First-principles data

When a P dopant on a Si site adjacent to a Mg dopant on a Si site in alpha-quartz SiO2 (charge -1, C1 symmetry, local vibrational mode: the 2nd highest of 2, mainly a stretch of O-P, in a phonon gap) is calculated with RPBE at r²SCAN's lattice (remark: its lab check passed, but had no case like this), the harmonic frequency ω is 970 cm-1.
We ran DFT-r2SCAN on F in an interstitial position adjacent to a substitutional Bi impurity in Si (charge 0, C3v symmetry, local vibrational mode: the only one, mainly a stretch of Si-F) and found that its harmonic frequency ω is 571 cm-1, its harmonic wavenumber for a supercell of 64 lattice sites with single-k-point sampling is 575 cm-1 and its harmonic frequency with one ²⁸Si atom 1.72 Å from the defect's F replaced by ³⁰Si is 565 cm-1.
When N in an interstitial position adjacent to a Si dopant on a Hf site in monoclinic HfO2 [#14] (charge -1, at a 4-fold site of O, C1 symmetry, local vibrational mode: the highest of 4, mainly a stretch of O-N) is calculated with RPBE at r²SCAN's lattice (remark: its lab check passed, but had no case like this), the harmonic frequency ω is 956 cm-1.
We ran DFT-PBEsol on the band of the Al-O stretch of OH bonded to two Al (mixed with the motion of the slab's own bonds; 2 modes per cell) at the reacting site after the step O-H* + O-HfCl3* → (O)2HfCl2* + HCl (earlier: HfCl4 binds at O-H and loses Cl as HCl) on hydroxylated α-Al2O3(0001) (15.3 bridging OH/nm²) (1.4 nm² supercell) (remark: such values missed their lab check in r2SCAN+rVV10; the product may have lower forms; less sure, as it couples to atoms that were held) and found that its intensity-weighted mean harmonic frequency is 650 cm-1.